DFT results

Formula & Space group & Case & Method & Remark & Result \\
\hline
monoclinic hafnium oxide & - & interstitial boron atom (B_i), net spin 1 μB at charge +2 and 0 μB at charge +1, in a metastable form at charge +2 & hybrid DFT (HSE06) & one charge is never the lowest (negative U); such barriers missed their lab check, and real ones can be far lower & classical electron-capture energy barrier from the crossing of the configuration-coordinate curves, initial charge +2 0.40 eV; Marcus electron-capture barrier, q = +2 0.30 eV \\
β-silicon nitride & P63/m, no. 176 & antimony at the silicon position (Sb_Si), net spin 0 μB at charge -1 and 1 μB at charge -2 & DFT (r2SCAN) & it has rearranged away from the named sites; such barriers missed their lab check, and real ones can be far lower & classical electron-capture energy barrier from the crossing of the configuration-coordinate curves, initial charge -1 0.03 eV; Marcus electron-capture barrier, q = -1 0.03 eV \\